NiCp2 adsorbed on bare Mo(110), coverage 0.89 per nm², reacted: split into NiC10H9 (on Mo) and H (on Mo), 6 Ni-C and 1 C-H bonds opened | r2SCAN+rVV10 (remark: this method missed its lab check; other products may be lower) | reactive chemisorption energy, gas-phase reference (negative = exothermic): -5.43 eV
amorphous HfO2 with 6.7 OH per nm², surface Hf atom (bonded to 6 O, and to O of the adsorbate; 2.3 Å below the adsorbate-free surface's top heavy atom; one of 2 alike) beside intact adsorbed acetone, coverage 0.84 per nm² | PBEsol ΔSCF on r2SCAN+rVV10 geometries (remark: its lab check passed, but had no case like this; one small patch, and a learned potential made the glass; its calibration, in a metal, may not carry over; a bond of the surface opens; less sure for a transition metal in a compound) | Hf 4f7/2 BE (vs. E<sub>vac</sub> of the adsorbate-free surface, one-point calibration to experiment): 20.54 eV
InGaZnO<sub>4</sub> in the amorphous phase, O atom (bonded to 1 Ga and 2 Zn; 3.58 Å from the defect) at interstitial H (charge +1; as a hydroxyl; nearest metals In at 2.5 Å, Ga at 2.6 Å, Ga at 2.7 Å, Zn at 2.7 Å and In at 3.0 Å) | LAK on r2SCAN geometries (remark: such values missed their lab check; a learned potential made the glass) | ¹⁷O quadrupole coupling C_Q (eQV_zz/h): 4.41 MHz
isolated neutral S–K atom pair, lowest-energy electronic solution found | scalar-relativistic r2SCAN | excitation energy from the lowest to the next electron configuration found at 0.15 Å: 0.99 eV | excitation energy from the lowest to the next electron configuration found at 0.2 Å: 0.85 eV | excitation energy from the lowest to the next electron configuration found at 0.25 Å: 1 eV | excitation energy from the lowest to the next electron configuration found at 0.3 Å: 0.90 eV | excitation energy from the lowest to the next electron configuration found at 0.35 Å: 0.23 eV | excitation energy from the lowest to the next electron configuration found at 0.4 Å: 0.29 eV
clean (0001) surface of cobalt, Cl atom (bonded to Mo, and to 3 Co of the surface; one of 2 alike) of intact adsorbed MoCl5, areal coverage of 1.19 per square nanometer | RPBE ΔSCF on r2SCAN+rVV10 geometries (remark: not checked against measurements; at best metastable, as a reacted form is lower) | Cl 2p3/2 BE shift (after adding the work function of the surface without adsorbates, reference: Cl attached to H in HCl vapor): -3.60 eV
clean Si(111)-2×2 with adatoms, band of the Si-B stretch of BH2 bonded to Si (mixed with the motion of the slab's own bonds; one mode per cell) at the reacting site after the step BH3(g) → BH2* + H* (at an adatom and the nearest rest atom (bare Si and bare Si)), cell covering 1.5 square nanometres | DFT-PBEsol (remark: the product may have lower forms) | harmonic vibrational frequency: 694 cm⁻¹
clean (0001) surface of ruthenium, Ru atom (in C10H9Ru; bonded to 10 C) of the adsorbed product of the step RuCp2 → C10H9Ru* + H* (RuCp2 dissociates at a C-H bond of a ring), areal coverage of 0.99 per square nanometer | PBEsol ΔSCF on r2SCAN+rVV10 geometries (remark: its lab check passed, but had no case like this; the product may have lower forms; less sure for a transition metal in a compound) | binding energy E<sub>b</sub> of the ruthenium 3d5/2 level with respect to the Fermi energy after calibration to one experimental line: 280.10 eV | Ru 3d5/2 binding energy shift relative to the substrate peak: 0.11 eV
gaseous tBu, name: tert-butyl radical | ωB97M-V//ωB97X-D3(BJ) | adiabatic ionization potential: 6.61 eV
SiO<sub>2</sub>(101) (α-cristobalite, 4.9 F/nm² termination + 4.9 adsorbed HF/nm²), removal of one surface atom as SiF4(g), simulation cell with a 1.63 nm² cross-section parallel to the surface | rev-vdW-DF2//r2SCAN+rVV10 (remark: not checked against measurements; a rebuilt layer, which a real surface needn't reach; an upper bound) | E<sub>removal</sub> (easiest site found, any ligands from the surface): 2.29 eV
rock salt AlN with Zn on 12.5% of the cation sites and compensating vacancies on 4.17% of the N sites, stress-free, one quasi-random Al42Zn6N46 cell | HSE06 on r2SCAN+rVV10 geometries (remark: not checked against measurements) | valence band edge relative to the wurtzite VBM, with levels aligned at the anions: 0.53 eV | ΔCBM vs. wurtzite, anion alignment: 0.05 eV
4H-SiC, Cu<sub>Si</sub> defect, 4H polytype, charge +1, spin 1, on the hexagonal site of Si, about C1 symmetry, nucleus: C with 3 Si at 1.87 Å and 1 Cu at 2.02 Å, with the most spin, mean of 2 alike | r2SCAN on HSE06 geometries (remark: in a test radical the isotropic part was over 25% off the all-electron value) | isotropic HFCC for ¹³C: 35.2 MHz | axial component b of the carbon-13 hyperfine tensor (A∥ = a + 2b): 17.3 MHz
β-Si3N4(0001) with 6.0 NH2 and 6.0 NH per nm², reaction N-H* + Hf(NEtMe)4 → N-Hf(NEtMe)3* + HNEtMe (first ligand exchange), 1.50 nm² cell | HSE06-D3(BJ)//r2SCAN+rVV10 (remark: not checked against measurements; includes a rearrangement after desorption) | energy needed to release the adsorbed product into the gas phase: -0.22 eV